First-principles data

Within r²SCAN with HSE06 band edges, interstitial Hg in HgBeSe2 (space group I-42d) (remark: further charges may be stable) is found to have a transition level above valence band (+2/0) of 1.51 eV and a transition level below conduction band (+2/0) of 0.35 eV. The Vac_Lu defect in zircon-type lutetium orthovanadate (space group I41/amd) was studied in r²SCAN with HSE06 band edges (remark: further charges may be stable), where its transition level above valence band (+3/+2) equals 0.09 eV, its transition level below conduction band (+3/+2) equals 4.39 eV, its transition level above valence band (+2/+1) equals 0.57 eV, its transition level below conduction band (+2/+1) equals 3.91 eV, its transition level above valence band (+1/-1) equals 1.32 eV and its transition level below conduction band (+1/-1) equals 3.16 eV. Within HSE, F on O's site in Zn3O(SO4)2 (space group P21/m) (site 2e at 0.13 0.25 0.01) is found to have a transition level above valence band (+1/-1) of 4.35 eV and a transition level below conduction band (+1/-1) of 1.27 eV. Within HSE, F on Se's site in HgCd3Se4 (space group Pmn21) (site 4b at 0.25 0.67 0.63) is found to have a transition level above valence band (+1/0) of 1.14 eV and a transition level below conduction band (+1/0) of 0.00 eV. Sn on Bi's site in Bi2Pt2O7 (space group Fd-3m) was studied in HSE (remark: further charges may be stable), where its transition level above valence band (+1/0) equals 1.72 eV and its transition level below conduction band (+1/0) equals 0.37 eV. Within HSE, the Li_Mg defect in MgCa4Si2N6 (space group Fddd) (remark: further charges may be stable) is found to have a transition level above valence band (0/-1) of 0.43 eV and a transition level below conduction band (0/-1) of 3.22 eV. Within DD-RSH-CAM, the V_N defect in C10H16N2O7 (space group P1) is found to have a transition level above valence band (+1/0) of 1.78 eV, a transition level below conduction band (+1/0) of 4.49 eV, a transition level above valence band (0/-1) of 3.89 eV and a transition level below conduction band (0/-1) of 2.38 eV. Li on Mg's site in MgMoO4·H2O (space group P-1) was studied in HSE, where its transition level above valence band (+1/-1) equals 1.74 eV and its transition level below conduction band (+1/-1) equals 3.95 eV. The H_i defect in MgHg2CdTe4 (magnesium mercury cadmium telluride) (space group I-42m) was studied in HSE, where its transition level above valence band (+1/0) equals 1.11 eV and its transition level below conduction band (+1/0) equals 0.00 eV. C on O's site next to La on Hf's site in monoclinic HfO2 (space group P21/c) was studied in PBE0 (remark: the host may rearrange around C_O–La_Hf(+5); C_O–La_Hf(+5) may not be converged), where its transition level above valence band (+5/+3) equals 2.58 eV. The As_i defect in Ca3Al2As4 (calcium aluminum arsenide) (space group C2/c) was studied in r²SCAN with HSE06 band edges, where its transition level above valence band (+1/0) equals 0.26 eV, its transition level below conduction band (+1/0) equals 1.47 eV, its transition level above valence band (0/-1) equals 0.43 eV and its transition level below conduction band (0/-1) equals 1.30 eV. Within r²SCAN with HSE06 band edges, O on F's site in AlF3 (space group Cmcm) (site 4c at 0 0.03 0.25) is found to have a transition level above valence band (+1/0) of 1.77 eV, a transition level below conduction band (+1/0) of 8.48 eV, a transition level above valence band (0/-1) of 5.11 eV and a transition level below conduction band (0/-1) of 5.14 eV.